{"compound": "Ca4Nb2O9", "space_group": "P2_1/c", "method": "r²SCAN", "shear modulus [GPa]": 73, "Young's modulus [GPa]": 186}
{"compound": "ditungsten trinitride", "space_group": "P-31m", "method": "r²SCAN", "net magnetic moment [μB/atom]": 0.00}
{"compound": "InRe3N6", "space_group": "P6_3/mcm", "method": "r²SCAN", "net magnetic moment [μB/atom]": 0.00}
{"compound": "K2Ni(CN)4", "space_group": "P2_1/c", "method": "r²SCANh", "formation energy [eV/atom]": -0.21}
{"compound": "MgRuSi", "space_group": "P4/nmm", "method": "r²SCAN", "volume [Å³/atom]": 16.6}
{"compound": "Ce3Ni3Sb4(110) surface", "space_group": "I-43d", "method": "RPBE", "adsorption energy of C by RPBE [eV]": 3.10}
{"compound": "EuOs2P2", "space_group": "I4/mmm", "system": "He interstitial", "method": "r²SCAN", "remark": "in a cell of 15 atoms", "binding energy of one added He atom [eV]": -1.32, "volume that one added He atom takes up [Å³]": 28.9}
{"compound": "V2MoO7", "space_group": "P-1", "method": "r²SCAN+U", "volume [Å³/atom]": 12.3}
{"compound": "Ca2(SO4)S", "space_group": "Pbcm", "method": "r²SCAN", "formation energy [eV/atom]": -2.27}
{"compound": "CaGd5Y2N8", "space_group": "I4/mmm", "system": "neutral N vacancy, N-rich", "method": "r²SCAN", "formation energy [eV]": 0.55}
{"compound": "tantalum nitride", "space_group": "I4_1md", "method": "r²SCAN", "shear modulus [GPa]": 270, "Young's modulus [GPa]": 648, "experiment": "TaN (ε, P-62m): Young's modulus = 575.65 GPa (293 K)"}
{"compound": "Sr9B8O2N12S5", "space_group": "C2", "method": "r²SCAN+rVV10", "shear modulus [GPa]": 33, "Young's modulus [GPa]": 84}
{"compound": "Ba12V4O19", "space_group": "C2/m", "method": "r²SCAN", "remark": "the magnetic order is undecided", "largest atomic moment [μB]": 0.85, "magnetisation [T]": 0.07, "size of the spin polarisation at Fermi level [%]": 100, "lead of parallel spins over the best other order [meV per magnetic atom]": 1}
{"compound": "La15Cu16AlO48", "space_group": "Cm", "method": "r²SCAN+U", "volume [Å³/atom]": 11.5}
{"compound": "PbHg6Al8Te20", "space_group": "C2", "method": "r²SCAN+rVV10", "density [g/cm³]": 5.91, "energy above competing phases [meV/atom]": 94, "cohesive energy [eV/atom]": 2.82}
{"compound": "InTi4S8", "space_group": "R-3m", "method": "r²SCAN", "formation energy [eV/atom]": -1.43}
{"compound": "La12Cu11Sb16(100) surface", "space_group": "P-4", "method": "r²SCAN", "surface energy [J/m2]": 0.93}
{"compound": "K15In7Ir8O30", "space_group": "C2/m", "method": "the study of doping limits (r²SCAN, against HSE06's band edges)", "n-type doping limit below the conduction-band bottom [eV]": 2.26, "p-type doping limit above the valence-band top [eV]": -1.04}
{"compound": "RbYSe2", "space_group": "P6_3/mmc", "system": "without spin polarization", "method": "r²SCAN", "density [g/cm³]": 4.49, "cohesive energy [eV/atom]": 4.52}
{"compound": "calcium telluride", "space_group": "P6_3/mmc", "method": "r²SCAN+rVV10", "density [g/cm³]": 3.55, "energy above competing phases [meV/atom]": 175, "cohesive energy [eV/atom]": 4.11, "experiment": "CaTe (B1, Fm-3m): density = 4.33 g/cm³; CaTe (Fm-3m): cohesive energy = 662 kJ/mol (heats of formation)"}
{"compound": "YRhWO6", "space_group": "Pna21", "method": "r²SCAN", "bulk modulus [GPa]": 181}
{"compound": "LaY5W4Sb2O24", "space_group": "P2", "method": "PBEsol", "bulk modulus [GPa]": 131}
{"compound": "KBaHf6N9", "space_group": "P312", "method": "r²SCAN", "bulk modulus [GPa]": 147}
{"compound": "CuMg31Ti7NbN32", "space_group": "P1", "method": "r²SCANh", "calculated band gap [eV]": 1.94}
{"compound": "Hf2GeSiO8", "space_group": "I-4m2", "method": "HSE06", "calculated least direct gap [eV]": 6.87}
{"compound": "silicon ditelluride", "space_group": "I2_13", "method": "r²SCAN+rVV10", "bulk modulus [GPa]": 11}
{"compound": "Y7SbI24", "space_group": "R3", "method": "r²SCAN+rVV10", "density [g/cm³]": 4.67, "energy above competing phases [meV/atom]": 1, "cohesive energy [eV/atom]": 3.59}
{"compound": "CaMg2AlN3", "space_group": "P6_3mc", "method": "r²SCAN+rVV10", "bulk modulus [GPa]": 120}
{"compound": "Ni12Ge4BTe7(0001) surface", "space_group": "R3m", "method": "PET-MAD, on structures that it relaxed and DFT didn't", "remark": "on the first side of (0001), O next to B, H to Ni", "barrier to splitting adsorbed H2O by a learned potential, which relaxed the structures [eV]": 0.11, "transition-state energy for splitting H2O by a learned potential, which relaxed the structures [eV]": -0.51, "energy of H2O's fragments side by side by a learned potential, which relaxed the structures [eV]": -1.19}
{"compound": "SrCaNi", "space_group": "Cmcm", "system": "interstitial H", "method": "BEEF-vdW", "binding energy of one added H atom [eV]": 0.63, "volume that one added H atom takes up [Å³]": -9.5, "change of the cell's net moment with one H atom added [μB]": 0.00}
{"compound": "Mo2Pd", "space_group": "P2_1/m", "method": "r²SCAN", "bulk modulus [GPa]": 244}
{"compound": "SrSc2RuGe", "space_group": "P4/nmm", "method": "r²SCAN", "net magnetic moment [μB/atom]": 0.00}